Computed values

Cu2SiSe3 in Imm2, at 2 GPa by DFT-r2SCAN → longest Si–neighbour distance in the first coordination sphere 2.407 Å, volume strain εV -2.569 %
MgZnSi₂Sb₃P in P1 by DFT-HSE06 → longest Si–neighbour distance in the first coordination sphere 2.599 Å
orthorhombic tridymite (SiO₂) in C222₁, -1% (100) biaxial strain by DFT-HSE06 → longest Si–neighbour distance in the first coordination sphere 1.611 Å, out-of-plane strain ε⊥ for the (100) orientation -0.535 %
Au4SnSiBi4 in Pm, +1.5% biaxial strain in the (001) plane by DFT-PBEsol → longest Si–neighbour distance in the first coordination sphere 2.510 Å, out-of-plane strain ε⊥ for the (001) orientation -2.125 %
SnGeSi₄ in Imm2, pressurized to 1 GPa by DFT-r2SCAN → longest Si–neighbour distance in the first coordination sphere 2.545 Å, volume strain εV -1.205 %
open-framework Si (Si24), ε_[010] = +0.8%, uniaxial by DFT-HSE06 → longest Si–neighbour distance in the first coordination sphere 2.384 Å, mean transverse strain ε_trans -0.164 %
GeSi₅C₂ in Amm2, pressurized to 3 GPa by DFT-r2SCAN → longest Si–neighbour distance in the first coordination sphere 2.280 Å, volume strain εV -2.230 %
Si₇C in Amm2, -3% (010) biaxial strain by DFT-PBEsol → longest Si–neighbour distance in the first coordination sphere 2.365 Å, out-of-plane strain ε⊥ for the (010) orientation 2.243 %
La₂MnCoSi₆ in Amm2, -1.5% (001) biaxial strain by DFT-r2SCAN → longest Si–neighbour distance in the first coordination sphere 2.292 Å, out-of-plane strain ε⊥ for the (001) orientation 1.048 %
PbSi₃CGe₃ in Amm2 by DFT-r2SCAN → longest Si–neighbour distance in the first coordination sphere 2.133 Å
orthorhombic PtSi in Pnma by DFT-r2SCAN → longest Si–neighbour distance in the first coordination sphere 2.862 Å
Ag2SiSe3 in P21/c, -3.6% uniaxial strain along [010] by DFT-HSE06 → longest Si–neighbour distance in the first coordination sphere 2.325 Å, mean transverse strain ε_trans 1.414 %
Sn₂Pb₃Si₃ in Cmm2, -0.5% (001) biaxial strain by DFT-r2SCAN → longest Si–neighbour distance in the first coordination sphere 2.712 Å, out-of-plane strain ε⊥ for the (001) orientation 0.456 %
PdSiS3 in C2/m, -2.25% uniaxial strain along [010] by r2SCAN+rVV10 → longest Si–neighbour distance in the first coordination sphere 2.141 Å, mean transverse strain ε_trans 0.677 %
SnSi2Ge2 in Cm, at 0.5 GPa by DFT-r2SCAN → longest Si–neighbour distance in the first coordination sphere 2.594 Å, volume strain εV -0.677 %
Si₂CGe in Pmn2₁, ε_[010] = +1.2%, uniaxial by DFT-r2SCAN → longest Si–neighbour distance in the first coordination sphere 2.003 Å, mean transverse strain ε_trans -0.446 %